Q: What does r2SCAN+U with HSE06's shift give for amorphous Si89La11 oxynitride with 6% N (remark: a learned potential made the glass)?
A: The theoretical band gap energy by the Tauc method is 6.205 eV and the RI at 633 nm is 1.591.